Computed values

Ca2Al2SiO8H2 (I-42m) by HSE06 → computed VBM–CBM gap 6.45 eV
LaMoN3 (P31c) by r²SCAN → ΔE_f -0.99 eV/atom